Simulation summary

| formula | space group | theory | remark | magnetic moment per atom [Bohr magnetons per atom] | measured |
|---|---|---|---|---|---|
| YPtAuZn | F-43m | r²SCAN+rVV10 | - | 0.00 | - |
| iron oxide Fe17O24 | Pm | r²SCAN+U | - | 0.00 | - |
| AlSiNSeF2 | Cmcm | r²SCAN+rVV10 | - | 0.00 | - |
| MnFeGa2Rh4O12 | P-6m2 | r²SCAN+U | - | 0.00 | - |
| TaRu intermetallic | P2/m | revTPSS | - | 0.00 | - |
| barium osmium carbide Ba2OsC2 | P4122 | DFT (r2SCAN) | - | 0.00 | - |
| TmSc3O6 | Ibca | DFT (r2SCAN) | 4f moments left out | 0.00 | - |
| La3O4 | P63/mmc | DFT (r2SCAN) | - | 0.00 | - |
| hexagonal CsNiF3 | P63/mmc | DFT (r2SCAN) | the magnetic order is undecided | 0.40 | CsNiF3 (phase not stated): saturation moment per atom = 0.12 μB (4.2 K, not the form ordering near 2.7 K) |
| thallium copper titanium sulfide TlCu3Ti2S5 | P21/m | DFT-PBEsol | the magnetic order is undecided | 0.17 | - |
| RbMn2AsTe | I4mm | r²SCAN+rVV10 | - | 0.00 | - |
| MgCN2 (magnesium cyanamide) | I-42d | DFT (r2SCAN) | - | 0.00 | - |
| Sr2MoOS3 | P1 | DFT (r2SCAN) | - | 0.01 | - |
| Si3As2S3 | P-3m1 | r²SCAN+rVV10 | - | 0.00 | - |
| WRuIr2Pt intermetallic | P4/nmm | DFT (r2SCAN) | - | 0.00 | - |
| BaGe2As2 | P42mc | DFT (r2SCAN) | - | 0.00 | - |